PBE0-D3(BJ) run on the gas-phase reaction GaMe2I → GaMe2 + I (remark: not checked against measurements) finished: bond dissociation enthalpy at 298 K = 328.6 kJ/mol, reaction entropy at 298 K and 1 bar = 129 J/(mol K)
ωB97M-V//PBE0-D3(BJ) run on the gas-phase reaction SnMe3F → SnMe3 + F finished: bond dissociation enthalpy at 298 K = 519.2 kJ/mol, Gibbs energy of reaction at 298 K and 1 bar = 479 kJ/mol, Gibbs energy of reaction at 500 K and 1 bar = 450 kJ/mol, Gibbs energy of reaction at 700 K and 1 bar = 422 kJ/mol
ωB97M(2)//PBE0-D3(BJ) run on gas-phase reaction HfCp2H2 → HfCp2H + H (remark: not checked against measurements) finished: bond dissociation enthalpy at 298 K = 312.6 kJ/mol
ωB97M(2)//PBE0-D3(BJ) run on gas-phase reaction HfF3(OH) → HfF3 + OH (remark: not checked against measurements) finished: bond dissociation enthalpy at 298 K = 554.2 kJ/mol
ωB97M(2)//PBE0-D3(BJ) run on gas-phase reaction SiF3(OCH2CF3) → SiF3 + OCH2CF3 (remark: not checked against measurements) finished: bond dissociation enthalpy at 298 K = 522.0 kJ/mol
CCSD(T)//PBE0-D3(BJ) run on gas-phase reaction MoF5(hmds) → MoF5 + hmds, hmds: bis(trimethylsilyl)amido (remark: not checked against measurements) finished: bond dissociation enthalpy at 298 K = 261.9 kJ/mol
PBE0-D3(BJ) run on gas-phase reaction SbH2Cl → SbH2 + Cl finished: bond dissociation enthalpy at 298 K = 317.3 kJ/mol, reaction entropy at 298 K and 1 bar = 121 J/(mol K)
ωB97M-V//PBE0-D3(BJ) run on the gas-phase reaction AlH3 → AlH2 + H (remark: not checked against measurements) finished: bond dissociation enthalpy at 298 K = 359.7 kJ/mol, Gibbs energy of reaction at 298 K and 1 bar = 324 kJ/mol, Gibbs energy of reaction at 500 K and 1 bar = 299 kJ/mol, Gibbs energy of reaction at 700 K and 1 bar = 273 kJ/mol
ωB97M-V//PBE0-D3(BJ) run on gas-phase reaction Sr(iPr-fmd)2 → Sr(iPr-fmd) + iPr-fmd, iPr-fmd: N,N'-diisopropylformamidinato (remark: not checked against measurements) finished: bond dissociation enthalpy at 298 K = 426.4 kJ/mol, Gibbs energy of reaction at 298 K and 1 bar = 366 kJ/mol, Gibbs energy of reaction at 500 K and 1 bar = 321 kJ/mol, Gibbs energy of reaction at 700 K and 1 bar = 277 kJ/mol
ωB97M-V//PBE0-D3(BJ) in PySCF run on the gas-phase reaction GaMe → Ga + Me (remark: not checked against measurements) finished: bond dissociation enthalpy at 298 K = 266.8 kJ/mol
r2SCAN-D4//PBE0-D3(BJ) run on gas-phase reaction GaMe2(SH) → GaMe2 + SH (remark: not checked against measurements) finished: bond dissociation enthalpy at 298 K = 366.3 kJ/mol
ωB97M(2)//PBE0-D3(BJ) run on gas-phase reaction Bi(NiPr2)3 → Bi(NiPr2)2 + NiPr2 (remark: not checked against measurements) finished: bond dissociation enthalpy at 298 K = 164.3 kJ/mol
r2SCAN-D4//PBE0-D3(BJ) run on gas-phase reaction Ge(allyl)Cl3 → GeCl3 + allyl (remark: not checked against measurements) finished: bond dissociation enthalpy at 298 K = 226.3 kJ/mol
ωB97M-V//PBE0-D3(BJ) run on gas-phase reaction TaI → Ta + I (remark: spin-orbit coupling is treated only roughly; a ground state's spin is unsure) finished: bond dissociation enthalpy at 298 K = 233.1 kJ/mol, Gibbs energy of reaction at 298 K and 1 bar = 206 kJ/mol, Gibbs energy of reaction at 500 K and 1 bar = 188 kJ/mol, Gibbs energy of reaction at 700 K and 1 bar = 169 kJ/mol
PBE0-D3(BJ) run on gas-phase reaction Hf(NMe2)3(O2CH) → Hf(NMe2)3 + O2CH (remark: not checked against measurements; the functionals disagree widely) finished: bond dissociation enthalpy at 298 K = 537.5 kJ/mol, reaction entropy at 298 K and 1 bar = 178 J/(mol K)
ωB97M(2)//PBE0-D3(BJ) run on gas-phase reaction Al(NHMe)3 → Al(NHMe)2 + NHMe (remark: not checked against measurements) finished: bond dissociation enthalpy at 298 K = 412.4 kJ/mol
r2SCAN-D4//PBE0-D3(BJ) run on gas-phase reaction ZrCl3(OEt) → ZrCl2(OEt) + Cl (remark: not checked against measurements) finished: bond dissociation enthalpy at 298 K = 489.5 kJ/mol
ωB97M(2)//PBE0-D3(BJ) run on the gas-phase reaction SbCl3(NMe3) → SbCl3 + NMe3 (remark: not checked against measurements) finished: bond dissociation enthalpy at 298 K = 60.8 kJ/mol
ωB97M(2)//PBE0-D3(BJ) run on the gas-phase reaction ZrCp2Cl2 → ZrCp2Cl + Cl (remark: not checked against measurements) finished: bond dissociation enthalpy at 298 K = 428.0 kJ/mol
ωB97M-V//PBE0-D3(BJ) run on gas-phase reaction NH3 → NH2 + H (remark: not checked against measurements) finished: bond dissociation enthalpy at 298 K = 448.1 kJ/mol, Gibbs energy of reaction at 298 K and 1 bar = 413 kJ/mol, Gibbs energy of reaction at 500 K and 1 bar = 389 kJ/mol, Gibbs energy of reaction at 700 K and 1 bar = 363 kJ/mol
ωB97M(2)//PBE0-D3(BJ) run on gas-phase reaction AlHI2 → AlI2 + H (remark: not checked against measurements) finished: bond dissociation enthalpy at 298 K = 336.0 kJ/mol
PBE0-D3(BJ) run on gas-phase reaction Ta(NH2)5 → Ta(NH2)4 + NH2 (remark: not checked against measurements) finished: bond dissociation enthalpy at 298 K = 335.8 kJ/mol, reaction entropy at 298 K and 1 bar = 163 J/(mol K)
ωB97M(2)//PBE0-D3(BJ) run on gas-phase reaction AlBr3(OMe2) → AlBr3 + Me2O (remark: this method missed its lab check) finished: bond dissociation enthalpy at 298 K = 131.5 kJ/mol
r2SCAN-D4//PBE0-D3(BJ) run on gas-phase reaction Ga(EtCp)3 → Ga(EtCp)2 + EtCp (remark: not checked against measurements) finished: bond dissociation enthalpy at 298 K = 238.4 kJ/mol
ωB97M-V//PBE0-D3(BJ) run on gas-phase reaction Zn(C5Me5)2 → Zn(C5Me5) + C5Me5 (remark: not checked against measurements) finished: bond dissociation enthalpy at 298 K = 232.0 kJ/mol, Gibbs energy of reaction at 298 K and 1 bar = 173 kJ/mol, Gibbs energy of reaction at 500 K and 1 bar = 130 kJ/mol, Gibbs energy of reaction at 700 K and 1 bar = 87 kJ/mol
r2SCAN-D4//PBE0-D3(BJ) run on the gas-phase reaction SiF3(NEt2) → SiF3 + NEt2 (remark: not checked against measurements) finished: bond dissociation enthalpy at 298 K = 402.4 kJ/mol
ωB97M-V//PBE0-D3(BJ) run on gas-phase reaction Ge(GeH3)Cl3 → GeCl3 + GeH3 finished: bond dissociation enthalpy at 298 K = 272.3 kJ/mol, Gibbs energy of reaction at 298 K and 1 bar = 223 kJ/mol, Gibbs energy of reaction at 500 K and 1 bar = 187 kJ/mol, Gibbs energy of reaction at 700 K and 1 bar = 153 kJ/mol
PBE0-D3(BJ) run on gas-phase reaction Hf(NMe2)3(OtBu) → Hf(NMe2)3 + OtBu (remark: not checked against measurements) finished: bond dissociation enthalpy at 298 K = 494.4 kJ/mol, reaction entropy at 298 K and 1 bar = 172 J/(mol K)
CCSD(T)//PBE0-D3(BJ) run on gas-phase reaction GaMe2(NH2) → GaMe(NH2) + Me (remark: not checked against measurements) finished: bond dissociation enthalpy at 298 K = 324.4 kJ/mol
PBE0-D3(BJ) run on gas-phase reaction Cu(hfac)(vtms) → Cu(hfac) + SiMe3(vinyl), hfac: hexafluoroacetylacetonato, vtms: vinyltrimethylsilane (remark: this method missed its lab check) finished: bond dissociation enthalpy at 298 K = 181.5 kJ/mol, reaction entropy at 298 K and 1 bar = 186 J/(mol K)
ωB97M(2)//PBE0-D3(BJ) run on gas-phase reaction HfPh(NMe2)3 → Hf(NMe2)3 + Ph (remark: not checked against measurements) finished: bond dissociation enthalpy at 298 K = 391.2 kJ/mol
ωB97M(2)//PBE0-D3(BJ) run on gas-phase reaction ZnH(NEt2) → ZnH + NEt2 (remark: not checked against measurements) finished: bond dissociation enthalpy at 298 K = 311.2 kJ/mol